1. Ti2PtRe (P4/mmm): HSE06 calculated E_g 0.00 eV
2. TaSi4C3Ge2 (Cm): HSE12 V/N 14.1 Å^3/atom